Crystal & Symmetry & Case & Method & Result & lab value \\
\hline
rocksalt scandium(III) nitride & - & - & DFT-PBEsol & a-axis lattice constant 4.473 Å; ρ 4.377 g/cc; average nearest-neighbor distance 2.236 Å; shortest center-to-vertex distance in the N coordination polyhedron 2.236 Å; longest N bond length in the first coordination shell 2.236 Å & a = 4.502 Å (rocksalt), density 4.21 g/cm³ (cubic, theoretical (fully dense) density) \\
Janus SnSSe & P3m1 & +3.6% uniaxial strain along [11-20], other dimensions held & PBE+D3(BJ) & average nearest-neighbor distance 2.633 Å; shortest center-to-vertex distance in the Se coordination polyhedron 2.695 Å; longest Se bond length in the first coordination shell 2.732 Å & - \\